{"compound": "ZrTi4Ru", "space_group": "C2/m, #12", "method": "r2SCAN meta-GGA", "remark": "metallic, and in good metals electrons carry most of the heat", "bulk modulus divided by modulus of rigidity": 2.02, "longitudinal wave speed cL [km/s]": 5.97, "transverse speed of sound [km/s]": 3.26, "mean sound speed [km/s]": 3.64, "θD [K]": 419, "minimum lattice thermal conductivity [W/mK]": 1.0}
{"compound": "TiAs2O7", "space_group": "P2_1/c, #14", "method": "HSE06 hybrid DFT", "calculated energy band gap [eV]": 4.77}
{"compound": "PbCoPuO6", "space_group": "P-31c", "method": "r2SCAN+U", "E_above_hull [meV/atom]": 89, "crystallographic density Dx [g/cm^3]": 8.04, "ΔEf with SOC [eV/atom]": -1.863}
{"compound": "NaLi2PO4", "space_group": "Pnma, #62", "method": "HSE06 hybrid DFT", "calculated energy band gap [eV]": 7.25}
{"compound": "VRh5Zn4", "space_group": "P4/mmm, #123", "method": "r2SCAN meta-GGA", "mean-field ordering temperature [K]": 299, "asymptotic Curie temperature [K]": 299, "energy width of the spin-wave spectrum [meV]": 252}
{"compound": "Ni2AuZn3", "space_group": "P4/mmm, #123", "method": "r2SCAN meta-GGA", "remark": "metallic, and in good metals electrons carry most of the heat", "bulk modulus divided by modulus of rigidity": 3.76, "longitudinal wave speed cL [km/s]": 4.36, "transverse speed of sound [km/s]": 1.93, "mean sound speed [km/s]": 2.18, "θD [K]": 276, "minimum lattice thermal conductivity [W/mK]": 0.83}
{"compound": "Bi2TiO5", "space_group": "Cmc2_1, #36", "method": "r2SCAN meta-GGA", "11 component of the elastic stiffness tensor in Voigt notation [GPa]": 88.8, "12 component of the elastic stiffness tensor in Voigt notation [GPa]": 43.2, "13 component of the elastic stiffness tensor in Voigt notation [GPa]": 8.1, "22 component of the elastic stiffness tensor in Voigt notation [GPa]": 98.8, "23 component of the elastic stiffness tensor in Voigt notation [GPa]": -3.7, "33 component of the elastic stiffness tensor in Voigt notation [GPa]": 83.4}
{"compound": "HfZr", "space_group": "P-6m2, #187", "method": "r2SCAN meta-GGA", "volume per atom [Å^3/atom]": 22.9}
{"compound": "Ba3SrMg", "space_group": "Pm-3m", "method": "r2SCAN meta-GGA", "heat of formation [eV/atom]": 0.04}
{"compound": "SrMg5Zn2", "space_group": "Immm, #71", "method": "r2SCAN meta-GGA", "shear modulus G [GPa]": 21.7, "E [GPa]": 54.9, "Poisson's ratio": 0.26, "crystallographic density Dx [g/cm^3]": 2.97, "bulk modulus B [GPa]": 37.9, "universal anisotropy": 1.9}
{"compound": "AmMo(PO4)2", "space_group": "C2/m, #12", "method": "HSE06 hybrid DFT", "calculated energy band gap [eV]": 1.90}
{"compound": "KMnP", "space_group": "P4/nmm, #129", "method": "r2SCAN meta-GGA", "average electron effective mass [m0]": 1.60}
{"compound": "BaScGe", "space_group": "P4/nmm", "method": "r2SCAN meta-GGA", "magnetic polarization J [T]": 0.11, "spin polarisation P(EF) [%]": 24}
{"compound": "Fe5Rh4Pt", "space_group": "P4/mmm, #123", "method": "r2SCAN meta-GGA", "volume per atom [Å^3/atom]": 13.5}
{"compound": "AgAl", "space_group": "P-6m2, #187", "method": "r2SCAN meta-GGA", "L*": 89, "color coordinate a*": -1, "colour coordinate b*": -2, "chroma in the CIE L*a*b* colour space": 2}
{"compound": "Sr2V2O7", "space_group": "Cmc21", "method": "r2SCAN shifted to the HSE06 gap", "refractive index in the long-wavelength limit": 2.23, "clamped-ion dielectric permittivity ε(∞)": 4.99, "589 nm refractive index": 2.35, "Δn(λ → ∞)": 0.076, "birefringence at a wavelength of 589 nm": 0.127, "reciprocal dispersive power": 13}